Si, S_Si, neutral / r2SCAN + T-matrix and Boltzmann transport (remark: this method missed its lab check; rough, as its electronic state depends on the k-points; sensitive to a small gap between the defect's levels) / threshold defect concentration (lowering the lattice thermal conductivity at 300 K by 10%) 2.2e+18 cm⁻³ / threshold defect concentration (lowering the lattice thermal conductivity at 300 K by 50%) 4.1e+19 cm⁻³
Ti(cyclo[CCHCHCHCHCH])(C6H6) adsorbed on Si/Ti-terminated C54-TiSi2(131) (axes a < b < c) / RPBE//rev-vdW-DF2 (remark: the same calculation in rev-vdW-DF2 missed its lab check) / formation energy (against Ti(s), CH4(g) and H2(g)) 13.42 eV
polar orthorhombic (Pca21) ZrO2 with Sc on 12.5% of the cation sites and Mo on 6.25% of the cation sites, stress-free, one quasi-random Zr26Sc4Mo2O64 cell, single domain, axis 1 the long one and 3 along the polarization as counted from fluorite / r2SCAN+rVV10 (remark: not checked against measurements; uncertain, as one strain is very soft) / piezoelectric constant d33 -3.2 pm/V / piezoelectric constant d31 -6.0 pm/V / piezoelectric constant d32 -3.6 pm/V / piezoelectric constant d15 -5.9 pm/V / piezoelectric constant d24 8.3 pm/V
amorphous InGaZnO4 with 6.9 OH per nm², band of the rock of CH3 bonded to C (mixed with the twist of CH2 bonded to C and Zn; the lower in wavenumber of 2 such; 2 modes per cell) at the reacting site before the step O-H* + O-ZnEt* → (O)2Zn* + C2H6 (earlier: ZnEt2 binds at O-H and loses Et as C2H6), 1.2 nm² cell / r2SCAN+rVV10 (remark: such values missed their lab check in r2SCAN+rVV10; one small patch, and a learned potential made the glass) / harmonic wavenumber (intensity-weighted mean) 957 cm-1 / harmonic wavenumber with D in place of H 704 cm-1
NbSi2 (P6222), K on Nb's site / r²SCAN / Bader charge of K 0.47 e / magnetic moment of K 0 μB / relaxation volume 14.9 Å³ / shortest K-Si distance 2.71 Å / shortest K-Nb distance 3.28 Å
SiH2(NEt2)2 adsorbed on hydroxylated β-Ga2O3(010), with 5.8 terminal OH and 5.8 bridging OH per nm², coverage 0.49 per nm², reacted: split into SiC8H21N2 (on O) and H (on Ga), 1 Si-H bond opened / RPBE-D3//r2SCAN+rVV10 (remark: not checked against measurements; other products may be lower) / reactive adsorption energy from the gas (negative if exothermic) -1.22 eV
single free layer of graphene, one impact of a neutral 25 eV H atom, incident along the normal, on a line that passes 1.10 Å from C at the top and 1.11 Å from C at the top, slab at 0 K, at the moment of the greatest force on the projectile / PBEsol on r2SCAN geometries (remark: not checked against measurements; one trajectory, not a mean) / potential energy (relative to the slab at rest and the projectile far away) 2.55 eV
a single Co adatom on Cu(111) with Ir in a quarter of its top layer / r2SCAN+rVV10 (remark: this method missed its lab check on metal adatoms; the added element's arrangement is assumed) / adsorption energy from the free atom (negative if bound) -3.525 eV